Simulation summary

amorphous HfO₂ with 6.7×10¹⁴ OH/cm², reaction [C8H17O3P]H* + Hf(NMe2)4 → [C8H17O3P]Hf(NMe2)3* + HNMe2 (Hf(NMe2)4 = tetrakis(dimethylamido)hafnium) at a full inhibitor layer of octylphosphonic acid (bound by OctPO3H2 + OH* → PC8H17O3* + H* + H2O; 5.0 per nm²), supercell area 1.19 nm², p_gas = 10 Pa by transition-state theory on r2SCAN+rVV10 (remark: not checked against measurements; from a constrained structure, not a true saddle; one patch of a glass that a learned potential made; the reference layer relaxed to a lower form; with estimated vibrations) => Arrhenius activation energy E_a with the adsorbed state as initial state, T = 250 °C 7.11 eV, log10(A / s⁻¹) for the reaction from the adsorbed state at 250 °C 7.5, log10 of the first-order rate constant for reaction of the adsorbed species, in s⁻¹, at 250 °C -61.0, log10 of the reaction probability per impingement at T = 250 °C -75.5